Computed values

| formula | space group | case | functional | result |
|---|---|---|---|---|
| Mg8Pt2Bi3 | Cmmm | (100) surface, 13.4 Å film | DFT (r2SCAN) | D(E) averaged from about 0.2 eV below to about 0.2 eV above EF 0.293 states/eV per atom |
| AlHf2N | R-3m | - | HISS | D(E) averaged from about 0.2 eV below to about 0.2 eV above EF 0.281 states/eV per atom; avg. Fermi velocity vF 6.452 10⁵ m/s |
| Ti6MnP2 | P-62m | (10-10) surface, 17.6 Å film | DFT (PBEsol) | D(E) averaged from about 0.2 eV below to about 0.2 eV above EF 1.041 states/eV per atom; spin polarization near the Fermi level 9.56 %; max. atomic spin moment ms 0.420 Bohr magnetons |
| GaCu2AgSc4 (10-10) surface | R-3m | 6.7 Å film | N12 | D(E) averaged from about 0.2 eV below to about 0.2 eV above EF 1.071 states/eV per atom |
| CaPdAuAg | I-4m2 | - | DFT (PBEsol) | D(E) averaged from about 0.2 eV below to about 0.2 eV above EF 0.258 states/eV per atom; avg. Fermi velocity vF 8.624 10⁵ m/s; polycrystalline shear modulus in the Voigt-Reuss-Hill approximation 38.10 GPa; polycrystalline Young's modulus (Hill) 101.4 GPa; single-crystal elastic constant C11 128.3 GPa; single-crystal elastic constant C12 80.89 GPa |
| AgPdLaMg (11-20) surface | R3m | 7.0 Å film | hybrid DFT (HSE06) | D(E) averaged from about 0.2 eV below to about 0.2 eV above EF 0.277 states/eV per atom |
| MgTaGe | - | (001) film, about 14 Å thick (on the ordered crystal's own axes), with Cd for the outermost Mg | HISS | D(E) averaged from about 0.2 eV below to about 0.2 eV above EF 0.406 states/eV per atom |
| Mg2Co3Ga | P63/mmc | (10-10) surface, 12.6 Å film | hybrid DFT (HSE06) | D(E) averaged from about 0.2 eV below to about 0.2 eV above EF 0.235 states/eV per atom; spin polarization near the Fermi level 11.71 %; max. atomic spin moment ms 1.919 Bohr magnetons |